transition-state theory with Eckart tunneling on CCSD(T)//ωB97X-D3(BJ) run on gas-phase addition reaction of MoO2F2 with CH3OH giving MoO(CH3O)(OH)F2 (remark: not checked against measurements; may be far slower at low pressure; its basis overbinds saddles with such heavy atoms, so the barrier is probably too low) finished: log10 of the rate constant in cm³ molecule⁻¹ s⁻¹ (100 °C, high-pressure limit) = -21.3, log10 of the rate constant in cm³ molecule⁻¹ s⁻¹ (200 °C, high-pressure limit) = -20.0, log10 of the rate constant in cm³ molecule⁻¹ s⁻¹ (300 °C, high-pressure limit) = -19.0, log10 of the rate constant in cm³ molecule⁻¹ s⁻¹ (400 °C, high-pressure limit) = -18.3
transition-state theory with Eckart tunneling on r2SCAN-D4//ωB97X-D3(BJ) run on the gas-phase ligand exchange TiF4 + SiH2Cl2 → TiHF3 + SiHCl2F (remark: not checked against measurements) finished: log10 of the rate constant in cm³ molecule⁻¹ s⁻¹ (100 °C, high-pressure limit) = -26.8, log10 of the rate constant in cm³ molecule⁻¹ s⁻¹ (200 °C, high-pressure limit) = -24.2, log10 of the rate constant in cm³ molecule⁻¹ s⁻¹ (300 °C, high-pressure limit) = -22.5, log10 of the rate constant in cm³ molecule⁻¹ s⁻¹ (400 °C, high-pressure limit) = -21.2
transition-state theory with Eckart tunneling on CCSD(T)//ωB97X-D3(BJ) run on gas-phase oxidative-addition pathway from PtCl2(CO)2 + CH3OH to PtH(CH3O)Cl2(CO)2 (remark: the same calculation in ωB97M-V missed its lab check on rates; may be far slower at low pressure; its basis overbinds saddles with such heavy atoms, so the barrier is probably too low) finished: log10 of the rate constant in cm³ molecule⁻¹ s⁻¹ (100 °C, high-pressure limit) = -49.3, log10 of the rate constant in cm³ molecule⁻¹ s⁻¹ (200 °C, high-pressure limit) = -42.0, log10 of the rate constant in cm³ molecule⁻¹ s⁻¹ (300 °C, high-pressure limit) = -37.2, log10 of the rate constant in cm³ molecule⁻¹ s⁻¹ (400 °C, high-pressure limit) = -33.8
transition-state theory with Eckart tunneling on PW6B95-D3(BJ)//ωB97X-D3(BJ) run on gas-phase reaction MoCl5 + SiH(NH2)3 → MoHCl4 + SiCl(NH2)3, second reactant: a molecular model of a hydride on nitride; surface modeled: silicon nitride (remark: not checked against measurements; overstated, as the saddle lies below the reactants) finished: log10 of the rate constant in cm³ molecule⁻¹ s⁻¹ (100 °C, high-pressure limit) = -14.5, log10 of the rate constant in cm³ molecule⁻¹ s⁻¹ (200 °C, high-pressure limit) = -14.8, log10 of the rate constant in cm³ molecule⁻¹ s⁻¹ (300 °C, high-pressure limit) = -15.0, log10 of the rate constant in cm³ molecule⁻¹ s⁻¹ (400 °C, high-pressure limit) = -15.1
transition-state theory with Eckart tunneling on PW6B95-D3(BJ)//ωB97X-D3(BJ) run on formation of SiHI2 and CH4 from SiH2I2 and CH3 via gas-phase abstraction finished: log10 of the rate constant in cm³ molecule⁻¹ s⁻¹ (100 °C, high-pressure limit) = -13.2, log10 of the rate constant in cm³ molecule⁻¹ s⁻¹ (200 °C, high-pressure limit) = -13.0, log10 of the rate constant in cm³ molecule⁻¹ s⁻¹ (300 °C, high-pressure limit) = -12.9, log10 of the rate constant in cm³ molecule⁻¹ s⁻¹ (400 °C, high-pressure limit) = -12.7
transition-state theory with Eckart tunneling on r2SCAN-D4//ωB97X-D3(BJ) run on gas-phase reaction HfI4 + cyclo[OSiH2OSiH2OSiH2] → Hf(OSiH2OSiH2OSiH2I)I3, second reactant: a molecular model of a siloxane ring of three Si; surface modeled: silica (remark: not checked against measurements) finished: log10 of the rate constant in cm³ molecule⁻¹ s⁻¹ (100 °C, high-pressure limit) = -24.5, log10 of the rate constant in cm³ molecule⁻¹ s⁻¹ (200 °C, high-pressure limit) = -22.4, log10 of the rate constant in cm³ molecule⁻¹ s⁻¹ (300 °C, high-pressure limit) = -21.0, log10 of the rate constant in cm³ molecule⁻¹ s⁻¹ (400 °C, high-pressure limit) = -20.0
transition-state theory with Eckart tunneling on ωB97M-V//ωB97X-D3(BJ) run on homogeneous gas-phase protolytic reaction between SnCl4 and N2H4 producing Sn(NH2NH)Cl3 and HCl (remark: this method missed its lab check on rates) finished: log10 of the rate constant in cm³ molecule⁻¹ s⁻¹ (100 °C, high-pressure limit) = -21.6, log10 of the rate constant in cm³ molecule⁻¹ s⁻¹ (200 °C, high-pressure limit) = -20.0, log10 of the rate constant in cm³ molecule⁻¹ s⁻¹ (300 °C, high-pressure limit) = -18.9, log10 of the rate constant in cm³ molecule⁻¹ s⁻¹ (400 °C, high-pressure limit) = -18.0
transition-state theory with Eckart tunneling on ωB97M-V//ωB97X-D3(BJ) run on protolytic cleavage of a ligand from RhCl(CO)2 by (CH3)2NNH2 yielding Rh(CH3N(CH3)NH)(CO)2 and HCl in the gas phase (remark: this method missed its lab check on rates; overstated, as the saddle lies below the reactants; the pair may be trapped as a complex) finished: log10 of the rate constant in cm³ molecule⁻¹ s⁻¹ (100 °C, high-pressure limit) = -10.5, log10 of the rate constant in cm³ molecule⁻¹ s⁻¹ (200 °C, high-pressure limit) = -11.5, log10 of the rate constant in cm³ molecule⁻¹ s⁻¹ (300 °C, high-pressure limit) = -12.4, log10 of the rate constant in cm³ molecule⁻¹ s⁻¹ (400 °C, high-pressure limit) = -12.9
transition-state theory with Eckart tunneling on PBE0-D3(BJ)//ωB97X-D3(BJ) run on gas-phase reaction Mo(cyclo[CH2CHCHCHCHCHCH])(CO)2 + SiH3OH → MoH(cyclo[CH2CHCHCHCHCHCH])(OSiH3)(CO)2, second reactant: a molecular model of a lone silanol, in its smallest model; surface modeled: silica (remark: not checked against measurements) finished: log10 of the rate constant in cm³ molecule⁻¹ s⁻¹ (100 °C, high-pressure limit) = -15.2, log10 of the rate constant in cm³ molecule⁻¹ s⁻¹ (200 °C, high-pressure limit) = -15.2, log10 of the rate constant in cm³ molecule⁻¹ s⁻¹ (300 °C, high-pressure limit) = -15.2, log10 of the rate constant in cm³ molecule⁻¹ s⁻¹ (400 °C, high-pressure limit) = -15.1
transition-state theory with Eckart tunneling on CCSD(T)//ωB97X-D3(BJ) run on reaction Al(CH3)2Cl(g) + SiHCl3(g) → Al(SiCl3)(CH3)Cl(g) + CH4(g) (remark: not checked against measurements) finished: log10 of the rate constant in cm³ molecule⁻¹ s⁻¹ (100 °C, high-pressure limit) = -34.9, log10 of the rate constant in cm³ molecule⁻¹ s⁻¹ (200 °C, high-pressure limit) = -30.7, log10 of the rate constant in cm³ molecule⁻¹ s⁻¹ (300 °C, high-pressure limit) = -27.9, log10 of the rate constant in cm³ molecule⁻¹ s⁻¹ (400 °C, high-pressure limit) = -26.0
transition-state theory with Eckart tunneling on r2SCAN-D4//ωB97X-D3(BJ) run on bimolecular gas-phase insertion step SiH2 + RhCl3 → Rh(SiH2Cl)Cl2 (remark: the same calculation in ωB97M-V missed its lab check on rates; in ωB97M-V at 300 °C it's limited by collisions, so only an upper bound; a ground state's spin is unsure; needs a change of spin, so may be far slower; overstated, as the saddle lies below the reactants; may be far slower at low pressure) finished: log10 of the rate constant in cm³ molecule⁻¹ s⁻¹ (100 °C, singlet path, high-pressure limit) = -9.4, log10 of the rate constant in cm³ molecule⁻¹ s⁻¹ (200 °C, singlet path, high-pressure limit) = -9.3, log10 of the rate constant in cm³ molecule⁻¹ s⁻¹ (300 °C, singlet path, high-pressure limit) = -9.3, log10 of the rate constant in cm³ molecule⁻¹ s⁻¹ (400 °C, singlet path, high-pressure limit) = -9.2
transition-state theory with Eckart tunneling on ωB97M-V//ωB97X-D3(BJ) run on the gas-phase protolysis SnCl4 + CH3OH → Sn(CH3O)Cl3 + HCl (remark: this method missed its lab check on rates) finished: log10 of the rate constant in cm³ molecule⁻¹ s⁻¹ (100 °C, high-pressure limit) = -20.7, log10 of the rate constant in cm³ molecule⁻¹ s⁻¹ (200 °C, high-pressure limit) = -19.2, log10 of the rate constant in cm³ molecule⁻¹ s⁻¹ (300 °C, high-pressure limit) = -18.2, log10 of the rate constant in cm³ molecule⁻¹ s⁻¹ (400 °C, high-pressure limit) = -17.5
transition-state theory with Eckart tunneling on ωB97M-V//ωB97X-D3(BJ) run on exchange reaction WF6(g) + SiH(CH3)3(g) → WHF5(g) + SiF(CH3)3(g) (remark: not checked against measurements; part of the path wasn't followed, so the barrier may be higher) finished: log10 of the rate constant in cm³ molecule⁻¹ s⁻¹ (100 °C, high-pressure limit) = -25.8, log10 of the rate constant in cm³ molecule⁻¹ s⁻¹ (200 °C, high-pressure limit) = -23.3, log10 of the rate constant in cm³ molecule⁻¹ s⁻¹ (300 °C, high-pressure limit) = -21.7, log10 of the rate constant in cm³ molecule⁻¹ s⁻¹ (400 °C, high-pressure limit) = -20.6
transition-state theory with Eckart tunneling on PW6B95-D3(BJ)//ωB97X-D3(BJ) run on the gas-phase reaction MoOF4 + Si(NH2)(OSiH3)3 → Mo(OSi(OSiH3)3)(NH2)F4, second reactant: a molecular model of an amino group on oxide; surface modeled: silicon oxynitride (remark: not checked against measurements) finished: log10 of the rate constant in cm³ molecule⁻¹ s⁻¹ (100 °C, high-pressure limit) = -28.4, log10 of the rate constant in cm³ molecule⁻¹ s⁻¹ (200 °C, high-pressure limit) = -25.9, log10 of the rate constant in cm³ molecule⁻¹ s⁻¹ (300 °C, high-pressure limit) = -24.3, log10 of the rate constant in cm³ molecule⁻¹ s⁻¹ (400 °C, high-pressure limit) = -23.1
transition-state theory with Eckart tunneling on ωB97M-V//ωB97X-D3(BJ) run on gas-phase oxidative-addition pathway from Co(CH2CHCH2)(CO)2 + NH3 to CoH(CH2CHCH2)(NH2)(CO)2 (remark: this method missed its lab check on rates; may be far slower at low pressure) finished: log10 of the rate constant in cm³ molecule⁻¹ s⁻¹ (100 °C, high-pressure limit) = -33.8, log10 of the rate constant in cm³ molecule⁻¹ s⁻¹ (200 °C, high-pressure limit) = -29.5, log10 of the rate constant in cm³ molecule⁻¹ s⁻¹ (300 °C, high-pressure limit) = -26.7, log10 of the rate constant in cm³ molecule⁻¹ s⁻¹ (400 °C, high-pressure limit) = -24.6
transition-state theory with Eckart tunneling on r2SCAN-D4//ωB97X-D3(BJ) run on the gas-phase protolysis RhCl(CO)2 + N2H4 → Rh(NH2NH)(CO)2 + HCl (remark: the same calculation in ωB97M-V missed its lab check on rates; overstated, as the saddle lies below the reactants; the pair may be trapped as a complex) finished: log10 of the rate constant in cm³ molecule⁻¹ s⁻¹ (100 °C, high-pressure limit) = -9.4, log10 of the rate constant in cm³ molecule⁻¹ s⁻¹ (200 °C, high-pressure limit) = -9.6, log10 of the rate constant in cm³ molecule⁻¹ s⁻¹ (300 °C, high-pressure limit) = -10.3, log10 of the rate constant in cm³ molecule⁻¹ s⁻¹ (400 °C, high-pressure limit) = -11.0